Calculated properties

amorphous HfO2 with 6.7 OH per nm², HfCl4 adsorbed on a full inhibitor layer of aniline (bound by aniline + OH* → C6H6N* + H2O; 4.2 per nm²), less one molecule per cell,, 1.19 nm² cell | r2SCAN+rVV10 (remark: it binds more strongly between the inhibitors; one patch of a glass that a learned potential made) | minimum Hf(molecule)–C(inhibitor) distance: 2.63 Å | minimum Hf(molecule)–N(inhibitor) distance: 2.28 Å | z(Hf, precursor) − z(top heavy atom, undisturbed layer): -1.3 Å | net molecular charge in the adsorbed state (Bader partitioning): -0.17 e
pristine W(110), HfCl4 adsorbed on a full inhibitor layer of methanethiol (bound by MeSH → CH3S* + ½ H2; 8.1 per nm²), A = 1.48 nm² per cell | r2SCAN+rVV10 | minimum Hf(molecule)–C(inhibitor) distance: 3.60 Å | z(Hf, precursor) − z(top heavy atom, undisturbed layer): 3.5 Å | net molecular charge in the adsorbed state (Bader partitioning): -0.08 e